First-principles data

formula & symmetry & case & method & remark & result \\
\hline
Ge$_{3}$Sn$_{3}$Si$_{2}$ & Cm & - & GFN1-xTB (tight binding) & - & longitudinal speed of sound in a polycrystal 4.574 km/s; transverse speed of sound in a polycrystal 2.255 km/s; elastic Debye temperature 253.2 K \\
luzonite Cu$_{3}$AsS$_{4}$ & - & Mn$_{Cu}$ center (site 1 of 2), 1 in every 12 substituted & HSEsol & - & net spin moment of the cell 4.252 μB; largest spin moment on one atom 4.311 μB \\
NaCoF3 & Cmcm & (110) surface, 11.4 Å film & r2SCAN+rVV10 & - & net magnetic moment 0.60 μB per atom \\
Mn$_{2}$Pt$_{3}$Ni$_{5}$ & P4/mmm & - & MS-B86bl & doubtful: it includes the strain energy of another functional's geometry & formation energy -0.13 eV per atom \\
RbNa$_{2}$H$_{3}$ & Immm & neutral H$_{i}$ center, supercell size: 30 atoms & DSH & - & calculated widest gap near the Fermi level 2.845 eV; calculated gap between filled and empty levels 2.276 eV; net spin moment of the cell 1 μB; largest spin moment on one atom 0.048 μB \\
ScAl$_{2}$Si & P4/mmm & In$_{Al}$ center, 1 in every 16 substituted & MACE-MPA-0 (machine-learned potential) & - & substitution energy 0.69 eV \\
MgB$_{4}$ & Pnma & Ge$_{B}$ center (5-fold site), 1 in every 32 substituted & DFT (r2SCAN) & - & calculated widest gap near the Fermi level 0.286 eV; calculated gap between filled and empty levels 0.000 eV \\
(110) Nb$_{4}$RhPt$_{3}$ surface & P4/mmm & t$_{film}$ = 9.9 Å & PET-OMAD-S (machine-learned potential) & - & surface energy 2.50 J/m² \\
K2SCl4Br2 & I4/m & - & PBEsol+D3(BJ) & - & hole mass (harmonic mean over directions) 1.299 m_e \\
TaW$_{2}$SnS$_{8}$ & - & neutral V$_{S}$ center (next to 2 Sn and 1 W) in a sheet, 36-atom supercell, referenced to the pure elements & DFT (r2SCAN) & doubtful: it includes the strain energy of another functional's geometry & formation energy 0.68 eV \\
(11-20) Ba$_{3}$Ca surface & P-6m2 & t$_{film}$ = 8.4 Å & vdW-DF3-opt2 & doubtful: a label or description may not fit the structure that was computed & density of states within about 0.2 eV of the Fermi level 1.605 states/eV per atom \\
Sb$_{6}$Se$_{2}$Te$_{7}$ & P1 & Sn$_{Sb}$ center (site 6 of 6), 1 in every 12 substituted & MS0 & doubtful: it includes the strain energy of another functional's geometry & substitution energy -0.13 eV \\
YHBrI & P6$_{3}$mc & two-dimensional crystal, 1L nanosheet & DFT-LDA & doubtful & electron affinity 2.94 eV \\
Hf6In2S & Fm-3m & Sn substituting for In, 1 in 8 & BLYP & doubtful: it includes the strain energy of another functional's geometry & substitution energy 0.23 eV \\
W$_{2}$Fe$_{3}$Al$_{2}$ & R3m & Co$_{Fe}$ center (site 3 of 3), 1 in every 12 substituted & PBEsol+SOC & doubtful: the moment doesn't fit the electron count, so bands are partly filled on this k-mesh & net spin moment of the cell 0.753 μB; largest spin moment on one atom 0.521 μB; largest orbital moment on one atom, in size 0.044 μB \\
tetragonal Pt$_{2}$Si & - & Zn$_{Pt}$ center, 3.12% Zn-doped & hybrid DFT (HSE06) & - & density of states within about 0.4 eV of the Fermi level 0.237 states/eV per atom \\